First-principles data

α-cristobalite SiO2(101) with 4.9 OCH3 per nm², C atom (in C2H6N; bonded to 3 H and N; one of 2 alike) of reacted SiMe3(NMe2) (split into C3H9Si (on O) and C3H9N (with CH3 from the slab, with no bond to the surface)), coverage 0.61 per nm² by r²SCAN+rVV10 (remark: other products may be lower) → min. C-H bond distance 1.09 Å, longest C–H bond 1.11 Å, C-N bond distance 1.45 Å, height relative to the topmost heavy atom of the surface before adsorption 1.3 Å